Simulation summary

Compound	Space group	Case	Theory	Result
NbMoN2	P-3m1	-1% uniaxial strain along [0001]	PBE	average DOS within approximately ±0.2 eV of the Fermi level 0.400 states/eV per atom; ΔE vs. the undeformed cell 2.375 meV per atom; uniaxial stress (tension positive) -6.955 GPa
CuPbSe2	P4/mmm	-	r2SCAN+D3(BJ)	average DOS within approximately ±0.2 eV of the Fermi level 0.581 states/eV per atom; mean magnitude of the group velocity on the Fermi surface 5.220 10⁵ m/s
V5C2N3	R-3m	-	PBEsol	average DOS within approximately ±0.2 eV of the Fermi level 0.738 states/eV per atom
delta-tungsten mononitride	-	biaxial ε∥ = +1%, (0001) plane	SCAN	average DOS within approximately ±0.2 eV of the Fermi level 0.463 states/eV per atom; mean magnitude of the group velocity on the Fermi surface 7.627 10⁵ m/s
Si2CGe	R3m	+1.5% uniaxial strain along [11-20]	GFN1-xTB (tight binding)	average DOS within approximately ±0.2 eV of the Fermi level 0.108 states/eV per atom; ΔE vs. the undeformed cell 1.500 meV per atom; uniaxial stress (tension positive) 2.036 GPa
Na5PF2	P4/mmm	at p = 12 GPa	r2SCAN+D3(BJ)	average DOS within approximately ±0.2 eV of the Fermi level 0.085 states/eV per atom
MnCoNi2	Pmmm	+0.75% uniaxial strain along [010]	PBE	average DOS within approximately ±0.2 eV of the Fermi level 0.925 states/eV per atom; mean magnitude of the group velocity on the Fermi surface 2.681 10⁵ m/s; spin polarisation near the Fermi level -23.04 %; largest atomic spin magnetic moment 3.179 Bohr magnetons; ΔE vs. the undeformed cell 0.359 meV per atom; uniaxial stress (tension positive) 1.175 GPa
TaLi2O2	P-3m1	-	SCAN	average DOS within approximately ±0.2 eV of the Fermi level 0.166 states/eV per atom
Fe2PtPd	P4/mmm	-	PBE	average DOS within approximately ±0.2 eV of the Fermi level 0.663 states/eV per atom; mean magnitude of the group velocity on the Fermi surface 4.580 10⁵ m/s; spin polarisation near the Fermi level -50.55 %; largest atomic spin magnetic moment 2.948 Bohr magnetons; Drude ħω_p (rms average over x, y and z) 6.217 eV; ab-plane unscreened plasma frequency 6.512 eV
Ir3Ru3MoTi	P4mm	in the TiMoRu3Ni3 lattice	r²SCAN	average DOS within approximately ±0.2 eV of the Fermi level 0.677 states/eV per atom
ordered Hf0.5Ti0.5Te2	-	sheet	LDA	average DOS within approximately ±0.2 eV of the Fermi level 0.397 states/eV per atom
ordered ScGa0.5Al0.5	Cmmm	biaxial ε∥ = +0.8%, (100) plane	PBE	average DOS within approximately ±0.2 eV of the Fermi level 0.625 states/eV per atom; mean magnitude of the group velocity on the Fermi surface 3.127 10⁵ m/s; ΔE vs. the undeformed cell 0.934 meV per atom; mean in-plane stress σ∥ (positive = tensile) 1.032 GPa